Simulation summary

RPBE//rev-vdW-DF2 run on RhCl(PF3)2(ad) + SiH3(ad) → Rh(PF3)2(ad) + SiH3Cl(ad) on RhSi(011) (MnP prototype, Si termination, b < a < c) finished: activation barrier from the separately adsorbed reactants = 0.85 eV
RPBE//rev-vdW-DF2 run on RuCp adsorbed on Ru(0001) precovered with 3.9 CN per nm², 1.02 nm² cell (remark: the same calculation in rev-vdW-DF2 missed its lab check on clean surfaces) finished: formation energy (against Ru(s), CH4(g) and H2(g)) = 5.95 eV, change in adsorption energy from the clean surface (positive if weaker) = -0.21 eV
rev-vdW-DF2 run on solid Ru(C6H5O)(C5H5) (C6H5O has SMILES [O-]C=C1C=CC=C1), molecular crystal, space group P212121, 4 formula units per primitive cell, hypothetical packing copied from the Fe analogue (remark: this method missed its lab check on differences between like compounds; melting and decomposition are ignored; this method overstates metal-organics' vapor pressures, on average over tenfold; this functional's sublimation energies depend on the pseudopotentials) finished: log10 of the vapor pressure in Pa (25 °C) = -0.9, log10 of the vapor pressure in Pa (50 °C) = 0.4, log10 of the vapor pressure in Pa (100 °C) = 2.5, log10 of the vapor pressure in Pa (150 °C) = 4.0, sublimation temperature at a vapor pressure of 1 Torr = 364 K
RPBE on r²SCAN+rVV10 geometries run on orthorhombic (Pca2_1) Hf0.5Zr0.5O2(111) ferroelectric capacitor with Ru(0001) electrodes at zero bias, 6 cation planes thick, ordered alloy, at +1% biaxial strain, hcp Ru strained to fit the film, abrupt single-domain model, polarization counted from cubic fluorite (remark: not checked against measurements) finished: out-of-plane electric field in the film (negative if it opposes the polarization) = 1.2 MV/cm
r²SCAN with spin–orbit coupling + Boltzmann transport with a constant mean free path run on hexagonal LaIr5 [P6/mmm], r2SCAN lattice parameters and atomic positions (remark: the same calculation in r2SCAN missed its lab check) finished: apparent carrier density from the size of the mean Hall coefficient at 295 K = 3.02 ×10²² cm⁻³, Hall mobility at 295 K per nm of mean free path = 1.99 cm²/(V s)
a collision-limit estimate on r²SCAN-D4//PBE0-D3(BJ) run on the gas-phase reaction Al(NH2)3 → Al(NH2)2 + NH2 (remark: not checked against measurements; a structure keeps a stray imaginary mode) finished: log10 of an upper bound on the high-pressure rate constant in s⁻¹ (200 °C) = -28.1, log10 of an upper bound on the high-pressure rate constant in s⁻¹ (300 °C) = -20.0, log10 of an upper bound on the high-pressure rate constant in s⁻¹ (400 °C) = -14.3
HSE run on monoclinic P21/c HfO2 with 6.25% cation-site Ca doping and 3.12% of O sites vacant for charge compensation, fully relaxed Hf30Ca2O62 supercell, one special quasi-random structure finished: mean static permittivity (at fixed strain) = 16.8, lowest principal static permittivity (at fixed strain) = 14.6, middle principal static permittivity (at fixed strain) = 17.3, highest principal static permittivity (at fixed strain) = 18.4
scalar-relativistic LDA run on isolated neutral P–Ru atom pair, pair energy minus the sum of the isolated-atom energies, lowest state found (remark: not checked against measurements) finished: interaction energy (0.5 Å apart) = 1216.1 eV, interaction energy (0.6 Å apart) = 694.6 eV, interaction energy (0.7 Å apart) = 421.0 eV, interaction energy (0.8 Å apart) = 261.3 eV, interaction energy (0.9 Å apart) = 160.5 eV, interaction energy (1 Å apart) = 96.12 eV
dielectric-dependent range-separated hybrid r²SCAN run on O2_Se in free-standing monolayer 1T-HfSe2 (remark: the same atoms are lower as another defect; no stable state was found at the charge between them; an unsure charge correction; a charge is only barely stable; such values missed their lab check) finished: transition level above valence band (+2/0) = 0.04 eV, transition level below conduction band (+2/0) = 2.02 eV, transition level relative to the vacuum level (+2/0) = -6.45 eV
HSE06 ΔSCF on r²SCAN+rVV10 geometries run on AlN(0001), with NH2 on three in four of the top Al atoms and NH3 on the rest, Xe atom (no bond to the surface) of reacted XeF2 (split into Xe (with no bond to the surface), F (with no bond to the surface) and F (on Al)), coverage 1.00 per nm² (remark: not checked against measurements; the slab has an unscreened polarization field; other products may be lower) finished: core-level Xe 3d5/2 binding-energy shift (relative to Xe bonded to 2 F in gaseous XeF2) = -5.22 eV
r²SCAN run on glassy InGaZnO4, O atom (neighbours Ga at 1.91 Å (which has 5 O), In at 2.16 Å (5 O), In at 2.17 Å (5 O), In at 2.22 Å (6 O)), no defects, quench #4 (remark: not checked against measurements; a learned potential made the glass) finished: initial-state O 1s binding-energy shift (relative to its element's mean in the defect-free film) = 0.25 eV
HSE run on 2H-WS2 [P63/mmc], interstitial Mg (remark: a lower state may be missing; a less sure level; may be too deep; a charge may not be stable; this method missed its lab check) finished: transition level above valence band (+2/+1) = 1.10 eV, transition level below conduction band (+2/+1) = 0.49 eV, transition level above valence band (+1/0) = 1.33 eV, transition level below conduction band (+1/0) = 0.26 eV
r²SCAN run on Pd2Si [P-62m], F migration by the interstitial mechanism (remark: not checked against measurements) finished: migration barrier for diffusion in three dimensions (without zero-point energy) = 2.04 eV, migration barrier for diffusion in three dimensions (with zero-point energy) = 2.04 eV
LDA run on zinc blende ZnO with uncompensated vacancies on 2.08% of the O sites, fully relaxed Zn48O47 supercell (remark: not checked against measurements) finished: lattice constant a = 4.475 Å
transition-state theory on r²SCAN+rVV10 run on otherwise H-terminated Si(001)-(2×1), reaction SiH3Cl(g) → SiH3* + Cl* (dissociative adsorption) at neighbouring atoms of two dimers in one row (bare Si and bare Si), cell cross-section 2.36 nm² parallel to the surface (remark: this method missed its lab check on barriers) finished: log10 of the rate of crossing the barrier in s⁻¹ (from the gas at 1 Torr, per free site, 400 °C) = 2.0, log10 of the rate of crossing the barrier in s⁻¹ (from the gas at 1 Torr, per free site, 600 °C) = 2.1, log10 of the rate of crossing the barrier in s⁻¹ (from the gas at 1 Torr, per free site, 800 °C) = 2.2, log10 of the rate of crossing the barrier in s⁻¹ (from the gas at 1 Torr, per free site, 1000 °C) = 2.2, log10 of the rate constant of crossing the barrier in s⁻¹ (from the adsorbed state, 400 °C) = 10.0, log10 of the rate constant of crossing the barrier in s⁻¹ (from the adsorbed state, 600 °C) = 10.4
ωB97M(2) with measured sublimation enthalpies and rev-vdW-DF2's formation energy of the solid run on reaction Co(iPr-dad)2(g) + 2 SiH2I2(g) → CoSi2(s) + 2 CH3CH(CH3)NCCHNC(CH3)CH3(g) + 4 H2(g) + 4 I(g), iPr-dad: 1,4-diisopropyl-1,4-diazabutadiene (remark: the same calculation in ωB97M-V missed its lab check) finished: reaction enthalpy at 298 K = 9.18 eV